Computed values

| compound | case | functional | remark | result |
|---|---|---|---|---|
| decomposition of adsorbed CH2C to adsorbed CH2 and adsorbed atomic carbon on Al-terminated Ni2Al3(10-11) | - | r2SCAN+rVV10//rev-vdW-DF2 | the same calculation in rev-vdW-DF2 missed its lab check | ETS − EIS, with the adsorbed reactant as initial state 1.82 eV |
| SiH2I2* → SiH2I* + I* on Cl-precovered, Si-terminated TaSi2(10-12) (9.2 Cl/nm²) | cell cross-section 1.53 nm^2 | RPBE//rev-vdW-DF2 | the surface itself rearranges; the layer rearranges into a lower form than its reference; it may split as it lands; the layer has a lower arrangement that the search missed; the barrier may be too high, as the path starts above the reactants' lowest state; counts from the reactant's rearranged layer; the top may be too high, as its layer is in a higher form than the reactant's; may include a further rebuilding of the surface; the layer is metastable; DFT didn't follow the whole path; the reactant is unbound in this method, so this means little | ETS − EIS, with the adsorbed reactant as initial state 3.86 eV |
| H-elimination step cyclo[CCHCHCH(O)CHCH]* → cyclo[CCCHCH(O)CHCH]* + H* on an Ir(100) slab | - | RPBE//rev-vdW-DF2 | - | ETS − EIS, with the adsorbed reactant as initial state 0.52 eV |
| cleavage of NH3* into NH2* and H* on the (0001) face of ruthenium predosed with 3.1 Me-amd per square nanometre | 1.59 nm² cell, Me-amd: N,N'-dimethylacetamidinate | optB88-vdW//rev-vdW-DF2 | the same calculation in rev-vdW-DF2 missed its lab check on clean surfaces' barriers | ETS − EIS, with the adsorbed reactant as initial state 1.19 eV; reverse activation barrier from the separately adsorbed products 1.65 eV; transition-state energy relative to the gas-phase reactant 0.66 eV |
| elementary step SiH2I2* → SiHI2* + H* on the Co/Si-terminated CoSi(100) surface precovered by 0.6 iPr-dad nm⁻² | 1.56 nm² cell, iPr-dad: 1,4-diisopropyl-1,4-diazabutadiene | optB88-vdW//rev-vdW-DF2 | the same calculation in rev-vdW-DF2 missed its lab check on clean surfaces' barriers; an adsorbed state may be short-lived; it may split as it lands | ETS − EIS, with the adsorbed reactant as initial state 0.27 eV |
| CHC(C)CC* dissociation into CCCC* and CH* on the Al/Ru-terminated RuAl(110) surface | - | r2SCAN+rVV10//rev-vdW-DF2 | the same calculation in rev-vdW-DF2 missed its lab check; the slab's lower magnetic state isn't used | ETS − EIS, with the adsorbed reactant as initial state 0.36 eV |
| reaction TiCpCl3* → TiCl3* + (Cp)* on Al-terminated Al3Ti(110) precovered with 17.1 H per nm² | cell cross-section 1.4 nm^2 | rev-vdW-DF2 | this method missed its lab check on clean surfaces' barriers; the layer rearranges into a higher form than its reference, and a lower one may exist; the search may have missed a lower arrangement of the layer; the path may rise further; only an estimate, as no saddle converged | ETS − EIS, with the adsorbed reactant as initial state 1.32 eV |
| the reaction Al(CH3)3* → Al(CH3)2* + CH3* on Al/Ni-terminated NiAl(110) precovered with 3.0 (EtCp) per nm² | 1.64 nm² cell | r2SCAN+rVV10//rev-vdW-DF2 | the same calculation in rev-vdW-DF2 missed its lab check on clean surfaces' barriers; it may split as it lands; the saddle has no imaginary mode on a rigid slab; the layer rearranges into a higher form than its reference, and a lower one may exist | ETS − EIS, with the adsorbed reactant as initial state 1.19 eV |
| transfer of one hydrogen atom from H2O* to the surface, leaving OH*, on Rh(111) initially covered with 1.9 EtCp groups/nm² | cell cross-section 1.57 nm^2 | rev-vdW-DF2 | this method missed its lab check on clean surfaces' barriers | ETS − EIS, with the adsorbed reactant as initial state 0.75 eV; reverse activation barrier from the separately adsorbed products 0.82 eV; transition-state energy relative to the gas-phase reactant 0.30 eV |
| reaction Ni(CH2CHCH2)(Cp)* → Ni(Cp)* + CH2CHCH2* on Ni/Si-terminated NiSi(111) precovered with 2.6 H per nm² | cell cross-section 1.16 nm^2 | RPBE//rev-vdW-DF2 | the layer rearranges into a higher form than its reference, and a lower one may exist; the barrier may be too high, as the path starts above the reactants' lowest state; the reactant is unbound in this method, so this means little | ETS − EIS, with the adsorbed reactant as initial state 0.98 eV |
| reaction Ti(CH3)2Cp2* → Ti(CH3)2(Cp)* + (Cp)* on Si-terminated C54-TiSi2(111) precovered with 8.8 Si per nm² | cell cross-section 1.82 nm^2 | optB88-vdW//rev-vdW-DF2 | the same calculation in rev-vdW-DF2 missed its lab check on clean surfaces' barriers; a pose with a barely broken bond is lower; an adsorbed state may be short-lived; the search may have missed a lower arrangement of the layer | ETS − EIS, with the adsorbed reactant as initial state 1.35 eV |
| the reaction Pt(CH3)* → Pt(CH2)* + H* on Pt(111) | - | rev-vdW-DF2 | this method missed its lab check; the barrier may be too low, as DFT didn't follow the whole path | ETS − EIS, with the adsorbed reactant as initial state 0.79 eV |